Crystal	Space group	Method	Result
germanium monoselenide	#160	DFT (r2SCAN)	elastic tensor component C11 96.0 GPa; elastic tensor component C12 27.7 GPa; elastic tensor component C13 22.7 GPa; elastic tensor component C33 22.8 GPa; elastic tensor component C44 28.3 GPa; elastic tensor component C14 -18.5 GPa
Sn3Ge2Te6	R-3m	hybrid DFT (HSE06)	computed bandgap 0.00 eV
ordered Ga0.25Al0.75N	#8	DFT (r2SCAN)	Bader partial charge averaged over Ga sites 1.65 e; Bader partial charge averaged over Al sites 2.49 e; Bader partial charge averaged over N sites -2.28 e
Ti2WZn	#225	DFT (r2SCAN)	number of electrons in occupied 3d states per Ti atom 2.9; occupied Ti 3d band centre relative to EF -1.57 eV; number of electrons in occupied 5d states per W atom 5.5; occupied W 5d band centre relative to EF -1.57 eV; number of electrons in occupied 3d states per Zn atom 9.9; occupied Zn 3d band centre relative to EF -7.11 eV
YbNi2H6	#191	DFT (r2SCAN)	bulk resistivity times mean free path along the axis where the product is largest 23.6 ×10⁻¹⁶ Ω m²
RbLaZnSe3	#63	r2SCAN+rVV10	average electron effective mass 0.36 m0
K2MnPu2Se6	#12	r2SCAN+rVV10	first-neighbor distance r(Mn–Se) 2.70 Å; first-neighbor distance r(Pu–Se) 2.83 Å; first-neighbor distance r(K–Se) 3.27 Å
VMoMn4	#5	DFT (r2SCAN)	Vzz at the V nucleus 1.21 ×10²¹ V/m²; vanadium electric field gradient (EFG) asymmetry parameter 0.86; absolute value of eQV_zz/h at the vanadium nucleus 1.53 MHz; V NQR frequency ν_NQR (highest line) 0.301 MHz; Vzz at the Mo nucleus 1.77 ×10²¹ V/m²; molybdenum electric field gradient (EFG) asymmetry parameter 0.75
NbMnRuAl	#216	DFT (r2SCAN)	modulus of rigidity (G) 67.1 GPa; Young's modulus 177 GPa; Poisson's coefficient ν 0.32; crystallographic density Dx 7.75 g/cm^3; incompressibility K 162 GPa; universal elastic anisotropy (AU) 2.5
BaScPd	#129	DFT (r2SCAN)	Im ε_inter at ħω = 0.5 eV 40; Im ε_inter at ħω = 0.75 eV 26; Im ε_inter at ħω = 1 eV 22; Im ε_inter at ħω = 1.25 eV 27; Im ε_inter at ħω = 1.5 eV 23; Im ε_inter at ħω = 2 eV 11
C7H7CoNO6	#15	r2SCAN+rVV10	average electron effective mass 4.10 m0
KCa2NpO6	R3	r2SCAN shifted to the HSE06 gap	direct optical absorption onset E_onset at 1 μm⁻¹ 3.37 eV; computed E_onset − Eg 0.12 eV; direct optical absorption onset E_onset at 10 μm⁻¹ 4.33 eV; coefficient of direct absorption for 589 nm light 0.00 per μm; ideal solar conversion efficiency of a 0.5 micron thick PV cell without phonon-assisted absorption 1.5 %
CaWF5	#15	r2SCAN+U	elastic tensor component C44 27.8 GPa; elastic tensor component C55 53.3 GPa; elastic tensor component C66 9.2 GPa; elastic tensor component C15 63.4 GPa; elastic tensor component C25 -20.6 GPa; elastic tensor component C35 -19.9 GPa
NbTe2	P63/mmc	r2SCAN+rVV10	first-neighbor distance r(Nb–Te) 2.80 Å
MgAg2Zn2Ga2	C2/m	DFT (r2SCAN)	Ag 4d PDOS at EF (states/eV/Ag atom) 0.051; Zn 3d PDOS at EF (states/eV/Zn atom) 0.005; Ga 4s PDOS at EF (states/eV/Ga atom) 0.091; Ga 4p PDOS at EF (states/eV/Ga atom) 0.39
YBiV2O8	#119	r2SCAN shifted to the HSE06 gap with spin–orbit coupling	direct optical absorption onset E_onset at 1 μm⁻¹ 4.11 eV; computed E_onset − Eg 0.12 eV; direct optical absorption onset E_onset at 10 μm⁻¹ 4.22 eV; coefficient of direct absorption for 589 nm light 0.00 per μm; ideal solar conversion efficiency of a 0.5 micron thick PV cell without phonon-assisted absorption 0.0 %